Relaxed structures from a DFT study of a free-standing (0001) film of 3 cation layers cut from wurtzite (P63mc) GaN; 2×2 cell, with 3 × (OH⁻ added on the positive face and H⁺ added on the negative face) per 35 Å² cell

They can include metastable forms, forms that only their symmetry keeps from distorting, and reference structures, such as a clean host or a free molecule. Many lattices were held, and may come from another functional. Learned potentials proposed many of the starting structures, and made any amorphous part.

A film (12 Ga, 6 H, 12 N and 3 O atoms), relaxed in r2SCAN+rVV10:
33
Lattice="6.3693 0 0 3.1847 5.516 0 0 0 23.1" pbc="T T F"
H 6.408 1.795 7.013
H 3.172 1.905 7.018
H 4.701 4.66 7.017
N 6.386 1.85 8.032
N 3.205 1.874 8.036
N 4.779 4.627 8.033
N 8.004 4.611 7.997
Ga 4.779 0.867 8.617
Ga 6.441 3.741 8.561
Ga 1.626 0.948 8.682
Ga 3.15 3.728 8.676
N 6.341 3.706 10.504
N 4.746 0.946 10.57
N 1.625 0.96 10.598
N 3.212 3.687 10.659
Ga 6.355 1.879 11.133
Ga 7.935 4.6 11.122
Ga 4.807 4.635 11.254
Ga 3.206 1.863 11.388
N 6.319 1.87 12.997
O 7.808 4.572 13.013
O 4.96 4.72 13.128
N 3.246 1.785 13.389
Ga 4.908 0.803 13.737
Ga 1.424 1.08 13.996
Ga 6.354 3.536 13.952
Ga 3.114 3.549 14.459
N 6.262 0.005 14.97
O 7.822 2.838 15.09
N 4.921 3.337 15.421
H 6.164 0.085 15.982
H 5.147 2.503 15.962
H 4.996 4.103 16.087
